- [Ga(C<sub>4</sub>H<sub>5</sub>O<sub>6</sub>)(H<sub>2</sub>O)<sub>5</sub>]²⁺ = [Ga(C<sub>4</sub>H<sub>4</sub>O<sub>6</sub>)(H<sub>2</sub>O)<sub>4</sub>]⁺ + H<sub>2</sub>O + H⁺ (aqueous), ligand, in any protonation state: L-tartrate: ωB97M-V/C-PCM//B3LYP-D4 with no outer waters and a literature proton hydration energy (remark: the same calculation in ωB97M-V/SMD missed its lab check) pKa at 25 °C -10.1
- aqueous-phase deprotonation step [CrO<sub>2</sub>(O<sub>2</sub>)(H<sub>2</sub>O)] → [CrO<sub>2</sub>(O<sub>2</sub>)(OH)]⁻ + H⁺, ligand, in any protonation state: peroxide: ωB97M-V/SMD//B3LYP-D4 with no outer waters and a literature proton hydration energy (remark: this method missed its lab check; the method's mean absolute error on like measurements is 4.1 log units) pKa at 25 °C -4.1, standard Gibbs energy of reaction at 25 °C -23.6 kJ/mol
- the aqueous equilibrium [Al(C2H3O2)(H2O)5]²⁺ ⇌ [Al(C2H3O2)(OH)(H2O)4]⁺ + H⁺, ligand, in any protonation state: acetate: ωB97M-V/SMD//B3LYP-D4 with 12 explicit outer waters plus a DLPNO-CCSD(T) correction found without them (remark: the same calculation in ωB97M-V/SMD missed its lab check; the method's mean absolute error on like measurements is 1.9 log units) pKa at 25 °C 4.0
- dissociation of [MoO<sub>2</sub>(C<sub>4</sub>H<sub>4</sub>O<sub>6</sub>)(OH)(H<sub>2</sub>O)]⁻ into [MoO<sub>2</sub>(C<sub>4</sub>H<sub>3</sub>O<sub>6</sub>)(OH)(H<sub>2</sub>O)]²⁻ and H⁺ in water, ligand, in any protonation state: L-tartrate: ωB97M-V/SMD//B3LYP-D4 with 12 explicit outer waters (remark: this method missed its lab check; the method's mean absolute error on like measurements is 1.6 log units) pKa at 25 °C 0.2, standard Gibbs energy of reaction at 25 °C 1.3 kJ/mol
- formation of [Cu(NO<sub>3</sub>)(OH)]⁻ from [Cu(NO<sub>3</sub>)(H<sub>2</sub>O)<sub>3</sub>] in aqueous solution with release of 2 H<sub>2</sub>O and one H⁺, ligand, in any protonation state: nitrate: r²SCAN-D4/SMD//B3LYP-D4 with no outer waters and a literature proton hydration energy (remark: the same calculation in ωB97M-V/SMD missed its lab check; the method's mean absolute error on like measurements is 4.0 log units) pKa at 25 °C 5.3
- the aqueous equilibrium C2H4N3⁺ ⇌ C2H3N3 + H⁺, ligand, in any protonation state: 1,2,4-triazole: PBE0-D3(BJ)/SMD//B3LYP-D4 with no outer waters and a literature proton hydration energy (remark: the same calculation in ωB97M-V/SMD missed its lab check; the method's mean absolute error on like measurements is 3.8 log units) pKa at 25 °C 1.2
- aqueous-phase deprotonation step [In(C<sub>2</sub>H<sub>6</sub>O<sub>7</sub>P<sub>2</sub>)(OH)(H<sub>2</sub>O)<sub>3</sub>] → [In(C<sub>2</sub>H<sub>5</sub>O<sub>7</sub>P<sub>2</sub>)(OH)(H<sub>2</sub>O)<sub>3</sub>]⁻ + H⁺, ligand, in any protonation state: 1-hydroxyethane-1,1-diphosphonate: PBE0-D3(BJ)/SMD//B3LYP-D4 with no outer waters and a literature proton hydration energy (remark: the same calculation in ωB97M-V/SMD missed its lab check; the method's mean absolute error on like measurements is 4.1 log units) pKa at 25 °C 3.2
- the aqueous equilibrium [TiF(OH)3(H2O)2] ⇌ [TiF(OH)4]⁻ + H2O + H⁺: DLPNO-CCSD(T)/CBS//B3LYP-D4 plus ωB97M-V/SMD solvation with no outer waters and a literature proton hydration energy (remark: the same calculation in ωB97M-V/SMD missed its lab check; the method's mean absolute error on like measurements is 4.4 log units) pKa at 25 °C 6.3